Simulation summary

P63/mcm Ta5N6(0001) on P6/mmm HfB2(10-11)
functional: r2SCAN+rVV10
separation work: 3.23 J/m2
minimum atom–atom distance between film and substrate: 2.18 angstrom
contact potential difference: -0.386 eV

film of cubic TiN(100) on cubic BaF2(111), lattice match 3
functional: r2SCAN+rVV10
minimum atom–atom distance between film and substrate: 2.04 angstrom
interface dipole: 1.30 eV

Sc2Ti2V3Mo5B8C4 in Amm2
functional: DFT-PBEsol
mean atomic volume: 10.2 Å3/atom

tetragonal HfO2(001)/cubic GaAs(100)
functional: r2SCAN+rVV10 with HSE06 band edges
valence-band offset (HfO2 minus GaAs): -4.62 eV
conduction-band offset (HfO2 minus GaAs): 0.381 eV
measured: the interface of GaAs with HfO2: valence band offset = 2.59 eV (GaAs's edge is the higher, film, HR-XPS core-level); the interface of HfO2 with GaAs: conduction band offset = 1.9 eV (in size)